{"compound": "HfCp(NMe2)3 adsorbed on bare β-Si3N4(0001)", "system": "0.67 intact molecules per nm²", "method": "HSE06-D3//r2SCAN+rVV10", "remark": "not checked against measurements; partly dissociated, with a bond stretched by over 18%; the surface is metastable, as it has a lower form; at best metastable, as a reacted form is lower in r2SCAN+rVV10", "E_ads (negative for stable adsorption) [eV]": -6.39}
{"compound": "cyclo[CH(SiCl3)CHCHCHCH] adsorbed on Si/Ti-terminated Ti5Si3(0001)", "method": "RPBE//rev-vdW-DF2", "remark": "the same calculation in rev-vdW-DF2 missed its lab check; the program warned about an electronic state", "adsorption energy (negative values indicate binding) [eV]": -0.54, "formation energy w.r.t. HCl(g) + SiH4(g) + CH4(g) + H2(g) [eV]": 3.98}
{"compound": "Rh(C2H4)2(acac) adsorbed on Rh(211) precovered with 1.7 acac per nm²", "system": "1.78 nm² cell, acac: acetylacetonate", "method": "optB88-vdW//rev-vdW-DF2", "remark": "the same calculation in rev-vdW-DF2 missed its lab check on clean surfaces", "adsorption energy (negative values indicate binding) [eV]": -1.61}
{"compound": "Al(N(CH3)2)3 adsorbed on Al/Sc-terminated Al3Sc(111) precovered with 15.3 Al per nm²", "system": "2.03 nm² cell", "method": "rev-vdW-DF2", "remark": "this method missed its lab check on clean surfaces; the surface itself rearranges", "adsorption energy (negative values indicate binding) [eV]": -2.61, "shift in adsorption energy vs. the clean surface (positive if weaker) [eV]": -0.57}
{"compound": "(CH3)3CNH2 on F-precovered Mo(110) (10.7 F/nm²)", "system": "in-plane cell area 1.12 nm²", "method": "r2SCAN+rVV10//rev-vdW-DF2", "remark": "the same calculation in rev-vdW-DF2 missed its lab check on clean surfaces; the layer rearranges into a higher form than its reference, and a lower one may exist; the layer has a lower arrangement that the search missed", "adsorption energy (negative values indicate binding) [eV]": -1.59, "shift in adsorption energy vs. the clean surface (positive if weaker) [eV]": -0.10}
{"compound": "AlHI2 on Al/Cu-terminated θ-CuAl2(101)", "method": "r2SCAN+rVV10//rev-vdW-DF2", "remark": "the same calculation in rev-vdW-DF2 missed its lab check", "adsorption energy (negative values indicate binding) [eV]": -2.03, "formation energy w.r.t. Al(s) + HI(g) + H2(g) [eV]": -3.48}
{"compound": "CH3 adsorbate on Ir(111) precovered with acetylacetonate (acac) at an areal density of 3.1 nm⁻²", "system": "1.61 nm² cell, acac: acetylacetonate", "method": "optB88-vdW//rev-vdW-DF2", "remark": "the same calculation in rev-vdW-DF2 missed its lab check on clean surfaces; the layer rearranges into a higher form than its reference, and a lower one may exist; the layer has a lower arrangement that the search missed; the search may have missed a lower arrangement of the layer", "adsorption energy (negative values indicate binding) [eV]": -1.67}
{"compound": "N2H4/Si(110):H, with each top-layer Si bonded to a single H", "system": "0.80 intact molecules per nm²", "method": "r2SCAN+rVV10", "remark": "not checked against measurements", "E_ads (negative for stable adsorption) [eV]": -0.26}